Simulation summary

r2SCAN meta-GGA gives cubic BaVO3 a modulus of elasticity in shear of 109 GPa and a Young's modulus of 274 GPa.

r2SCAN meta-GGA predicts that Ca3WO6 (R3) has a modulus of elasticity in shear of 58 GPa and a Young's modulus of 150 GPa.

r2SCAN meta-GGA gives Y3BiS6 (Ia-3) a modulus of elasticity in shear of 26 GPa and a Young's modulus of 68 GPa.

r2SCAN meta-GGA gives Pd5Bi (P-3m1) a modulus of elasticity in shear of 42 GPa and a Young's modulus of 116 GPa.

r2SCAN meta-GGA gives Mg2Ti3Pt23 (P2/m) a modulus of elasticity in shear of 81 GPa and a Young's modulus of 217 GPa.

r2SCAN meta-GGA gives SrPtC4 (P6/mmm) a modulus of elasticity in shear of 57 GPa and a Young's modulus of 144 GPa.

r2SCAN meta-GGA predicts that La2Ni2Ga (Immm) has a modulus of elasticity in shear of 25 GPa and a Young's modulus of 67 GPa.

r2SCAN meta-GGA gives PdSn2 (Cmce) a modulus of elasticity in shear of 33 GPa and a Young's modulus of 89 GPa.